Compound, Space group, Method, Reflectivity at 450 nm [%], Reflectivity at 550 nm [%], Reflectivity at 633 nm [%], Reflectivity at 650 nm [%]
Au6Ca5Y, No. 71, r²SCAN, 43, 38, 69, 72
Pt5Sn2, No. 123, r²SCAN, 62, 61, 64, 64
Ni6BAs2, P-62m, r²SCAN, 54, 57, 60, 59
Ag2AsBaBi, No. 129, r2SCAN+rVV10, 45, 39, 35, 34
AlPd2SrZn, No. 119, r²SCAN, 52, 70, 77, 78
gold, No. 166, r²SCAN, 49, 55, 82, 87
Pd5AuAl6, Cmmm, r²SCAN, 42, 31, 66, 75
3R-LiTiS2, R-3m, r²SCAN, 27, 23, 18, 18
Hf4ScZn5, No. 123, r²SCAN, 54, 56, 55, 55
Ca2Ga7Ir, No. 115, r²SCAN, 61, 60, 61, 59
Cu2GeMn, No. 123, r²SCAN, 52, 60, 59, 59
BaBi, No. 12, r2SCAN+rVV10, 42, 38, 37, 36
IrPd4Pt4, No. 139, r²SCAN, 70, 75, 77, 78
Al8BaSr3, No. 160, r²SCAN, 56, 56, 63, 64
C2NO2Ti6, No. 12, r²SCAN, 49, 57, 59, 60
Ca3ScSn12, No. 123, r²SCAN, 75, 80, 80, 81